| Compound | Case | Functional | Remark | Result |
|---|---|---|---|---|
| In-Zn-O in the amorphous phase (In:Zn at. ratio 5:1) | In atom (bonded to 6 O at 2.11 to 2.29 Å), melt-quench model no. 6, without defects | r²SCAN with semicore states | such values missed their lab check, which had only other elements; a learned potential made the glass | quadrupole coupling constant C_Q of ¹¹⁵In -196 MHz |
| In-Ga-O in the amorphous phase (In:Ga at. ratio 3:1) | In atom (bonded to 7 O; to 6 O without the defect; 3.82 Å from the defect) at an O vacancy holding two H (charge 0; as two H on metals; the missing O was bonded to 2 In and 2 Ga; nearest metals Ga at 1.8 Å, In at 2.3 Å, Ga at 2.5 Å, In at 2.6 Å and Ga at 3.5 Å) | LAK on r²SCAN geometries | such values missed their lab check, which had only other elements; a learned potential made the glass | quadrupole coupling constant C_Q of ¹¹⁵In -219 MHz |
| amorphous In<sub>2</sub>O<sub>3</sub> | In atom (neighbours O at 2.05, 2.07 and 2.10 Å; H at 1.75 Å; nearest metal In at 3.40 Å; 1.75 Å from the defect) at interstitial H (charge -1; as H on metal; nearest metals In at 1.7 Å, In at 2.2 Å, In at 2.6 Å, In at 2.8 Å and In at 2.9 Å) | HSE06 on r²SCAN geometries | such values missed their lab check, which had only other elements; a learned potential made the glass; usually not the lowest form at this charge | quadrupole coupling constant C_Q of ¹¹⁵In -244 MHz; η<sub>Q</sub> 0.40 |
| In-Ga-O in the amorphous phase (In:Ga at. ratio 2:1) | In atom (bonded to 5 O; 3.46 Å from the defect) at interstitial H (charge +1; as a hydroxyl; nearest metals Ga at 2.4 Å, In at 2.6 Å, Ga at 2.9 Å, In at 2.9 Å and In at 3.1 Å) | LAK on r²SCAN geometries | such values missed their lab check, which had only other elements; a learned potential made the glass | quadrupole coupling constant C_Q of ¹¹⁵In 227 MHz |
| amorphous multicomponent oxide with In, Ga and Zn cations in a mole ratio of 3:1:1 | In atom (bonded to 5 O at 2.06 to 2.23 Å), melt-quench model no. 8, without defects | r²SCAN with semicore states | such values missed their lab check, which had only other elements; a learned potential made the glass | quadrupole coupling constant C_Q of ¹¹⁵In 259 MHz |
| amorphous In-Ga-Zn oxide (In:Ga:Zn = 3:2:1) | In atom (with a share of the trapped electrons; neighbours O at 2.15, 2.24 and 2.32 Å; nearest metal Ga at 2.67 Å; 4.01 Å from the defect) at interstitial H (charge -1; as a hydroxyl; nearest metals Ga at 2.4 Å, In at 2.7 Å, Ga at 2.8 Å, Ga at 3.0 Å and Ga at 3.0 Å) | DFT (r2SCAN) | such values missed their lab check, which had only other elements; a learned potential made the glass; metals trap two of the electrons, and in HSE06 such forms are almost never as stable as charge +1 | quadrupole coupling constant C_Q of ¹¹⁵In -422 MHz; η<sub>Q</sub> 0.48 |
| In-Zn-O in the amorphous phase (In:Zn at. ratio 2:1) | In atom (bonded to 6 O; 3.61 Å from the defect) at an O vacancy with one H 2.8 Å away (charge -1; as H on metal; the missing O was bonded to 3 In; the metals nearest to the vacant site are In at 1.4 Å, Zn at 2.0 Å, Zn at 2.4 Å, In at 2.5 Å and Zn at 3.2 Å) | DFT (r2SCAN) | such values missed their lab check, which had only other elements; a learned potential made the glass; the structure isn't a minimum in HSE06; it may ionize in a larger cell; metals trap two of the electrons, and in HSE06 such forms are almost never as stable as charge +1; the sign means little, as η is near 1 | quadrupole coupling constant C_Q of ¹¹⁵In 163 MHz; η<sub>Q</sub> 0.95 |
| In-Zn-O in the amorphous phase (In:Zn at. ratio 1:1) | In atom (bonded to 5 O at 2.08 to 2.23 Å), melt-quench model no. 5, without defects | LAK on r²SCAN geometries | such values missed their lab check, which had only other elements; a learned potential made the glass; the sign means little, as η is near 1 | quadrupole coupling constant C_Q of ¹¹⁵In 92 MHz |